DFT results

crystal	symmetry	case	theory	remark	result	experiment
ordered Ta0.5Nb0.5As0.5P0.5 (010)	Imm2	3.4 Å film	PBEsol	doubtful: it includes the strain energy of another functional's geometry	E_surf 2.14 J m⁻²	-
boron arsenide	Fmm2	2D sheet, 4 layers	LDA	-	calculated band gap Eg 0.27 eV	bulk BAs (cubic, F-43m): band gap 1.81 eV
ZnMg2Si3N6	Cm	-	HSE06@PBE	-	calculated smallest direct gap 2.600 eV	-
In4P3As	R3m	Si substituting for As, 1 in 4	PBE	-	a 4.228 Å; unit-cell edge length c 41.79 Å; ⟨dNN⟩ (dopant site, 4-fold coordination) 2.588 Å; relative change in volume per atom -0.277 %	-
palladium(II) selenide (10-10)	P63/mmc	6.6 Å film	LDA	-	work function 5.47 eV	-
AuLiS	Fddd	point defect Zn_Li, 1 in 8	r2SCAN	-	ΔE_sub 3.03 eV	-
cesium hexafluoroarsenate (11-20)	R-3	7.4 Å film	LDA	-	calculated smallest direct gap 5.685 eV	-
Mn2CaGe2 (100)	I4/mmm	5.9 Å film	PBEsol	-	work function 3.84 eV	-